Calculated properties

Compound, Symmetry, Case, experiment, Functional, Remark, Electron affinity χ [eV]
molysite (FeCl3), R-3, "ultrathin sheet, number of layers: 2", -, rVV10, not the ground state, 6.89
YN, -, "(001) film, about 7 Å thick", -, DFT (PBEsol), -, 3.00
ordered Cd0.5Zn0.5O, Pmn2_1, "(100) surface plane, 8.5 Å thick film", -, DFT (PBEsol), -, 5.06
TaScBa2S6, R-3, "(11-20) surface plane, 3.5 Å thick film", -, WC, -, 5.22
PtSnS4, P2/m, "ultrathin sheet, number of layers: 2", -, WC, -, 4.80
CdTe, -, "(110) surface plane, 9.4 Å thick film", "CdTe (cubic, F-43m): electron affinity = 4.28 eV", DFT-LDA, -, 4.31
AgNaO, F-43m, "(110) surface plane, 9.9 Å thick film", -, DFT (r2SCAN), -, 3.29
YLaO3, C2/m, "(010) surface plane, 5.7 Å thick film", -, HSE06@PBE, -, 1.19
α-quartz SiO2, P3_221, "(0001) surface plane, 9.1 Å thick film", SiO2 (amorphous): electron affinity = 0.9 eV (298 K), HSE06@PBE, -, 4.12
ordered Hf0.5Ti0.5O2, P2/c, "(001) surface plane, 7.6 Å thick film", -, DFT (PBEsol), -, 3.72
ordered In0.5Al0.5N, I-42d, "(110) surface plane, 6.6 Å thick film", -, HSE06@PBE, -, 4.05
γ-Y2Si2O7, -, "(010) surface plane, 5.4 Å thick film", -, DFT-LDA, -, 2.87